N2H4(ads) → NH2NH(ads) + H(ads) on Mo(321) at a CO precoverage of 9.0 nm⁻², 1.11 nm² cell / r²SCAN+rVV10//rev-vdW-DF2 (remark: the same calculation in rev-vdW-DF2 missed its lab check on clean surfaces' barriers; the layer has a lower arrangement that the search missed; counts from the reactant's rearranged layer; the search may have missed a lower arrangement of the layer) / ΔΔE_TS (covered − clean, each vs. gas phase): 0.22 eV
reaction Ru(tmm)(CO)3* → Ru(tmm)(CO)2* + CO* on Ru(10-15) precovered with 11.8 H per nm², 1.69 nm² cell, tmm: trimethylenemethane / optB88-vdW//rev-vdW-DF2 (remark: the same calculation in rev-vdW-DF2 missed its lab check on clean surfaces' barriers; the clean surface's value is doubtful; the top lies below the separated reactants or products) / ΔΔE_TS (covered − clean, each vs. gas phase): 1.32 eV
reaction SiH(CH3)3* → SiH(CH3)2* + CH3* on Ir(111) precovered with 1.9 hfac per nm², 1.61 nm² cell, hfac: hexafluoroacetylacetonate / r²SCAN+rVV10//rev-vdW-DF2 (remark: the same calculation in rev-vdW-DF2 missed its lab check on clean surfaces' barriers; the barrier may be too high, as the path starts above the reactants' lowest state; the clean surface's value is doubtful; the clean surface's cell may differ in width; further bonds break past the saddle) / ΔΔE_TS (covered − clean, each vs. gas phase): 0.68 eV